First-principles data

When a surface Mo atom (bonded to 2 O and 10 Mo, and to Cl of the adsorbate; 1.1 Å below the adsorbate-free surface's top heavy atom; one of 2 alike) beside the adsorbed product of the step HfCl4 → HfCl3* + Cl* on Mo(110) with half a monolayer of O adsorbed at three-fold hollows in a (2×1) pattern (areal coverage of 0.89 per square nanometer) is calculated with PBEsol ΔSCF on r2SCAN+rVV10 geometries (remark: its lab check passed, but had no case like this; the product may have lower forms), the Mo 3d5/2 binding energy (referenced to the Fermi level, calibrated to one measured line) is 228.24 eV and the Mo 3d5/2 core-level shift with respect to the substrate line is 0.34 eV.